1. CsAgPbF6 [P312, #149]: HSE06 volume 23.2 Å³ per atom
2. VPd2Ag [P4/mmm, #123]: optPBE-vdW volume 15.5 Å³ per atom
3. ordered Zr0.5Hf0.5N [Pmma, #51]: r²SCAN+D3(BJ) volume 11.7 Å³ per atom
4. ZrIr2Cu [P4/mmm, #123]: r2SCAN volume 15.0 Å³ per atom
5. CaSnS2 [P4/mmm, #123]: optB88-vdW volume 24.0 Å³ per atom
6. HfCuSn [P63mc]: optB88-vdW volume 18.7 Å³ per atom
7. PbAs2Te4 [R-3m]: rVV10 volume 31.2 Å³ per atom
8. NbMn4Al [F-43m]: MACE-MPA-0 (machine-learned potential) volume 12.7 Å³ per atom
9. Ti3Mo3IrAl [R3]: TM volume 15.3 Å³ per atom
10. ThCr2Si2-type SrCo2Si2 [I4/mmm], -0.5% biaxial strain in the (001) plane: SOGGA volume 15.6 Å³ per atom
11. CuInSiSe4 [I-4]: r2SCAN volume 25.2 Å³ per atom
12. ordered Ga0.25Al0.75P0.5As0.5 [Amm2, #38], at a pressure of 4 GPa: GFN1-xTB (tight binding) volume 20.7 Å³ per atom